With HSE06 ΔSCF on r²SCAN+rVV10 geometries, we obtain for a P atom (bonded to 3 H, and to Hf of the surface) of intact adsorbed PH3 on pristine monoclinic HfO2(001) (coverage 0.95 per nm²) (remark: its lab check passed, but had no case like this; the surface is metastable, as it has a lower form) a P 2p3/2 core ionization energy (relative to the vacuum level of the surface with no adsorbate, calibrated using one experimental peak) of 137.08 eV. With PBEsol ΔSCF on HSE06 geometries, we obtain for an added P atom (bonded to 2 Si at 2.23 to 2.24 Å and 1 Al at 2.64 Å; 0.5 Å into the Si from the interface) at a Si dangling bond (backed by two Si and one O) with P in place of the Si (charge -2; 0.5 Å into the Si from the interface) in a stack of Al2O3 on Si(001) (remark: atoms' shifts narrowly missed their lab check; one small model of the interface; includes a wider rearrangement of the stack; the defect has rebonded away from its first site) a Si-VBM-referenced P 2p3/2 binding energy Eb with single-line calibration to experiment of 127.40 eV. With HSE06 ΔSCF on r²SCAN+rVV10 geometries, we obtain for a P atom (bonded to 3 H, and to Zr of the surface) of intact adsorbed PH3 on hydroxylated monoclinic ZrO2(-111), with 4.5 bridging OH per nm² (coverage 0.75 per nm²) (remark: its lab check passed, but had no case like this) a P 2p3/2 core ionization energy (relative to the vacuum level of the surface with no adsorbate, calibrated using one experimental peak) of 136.24 eV.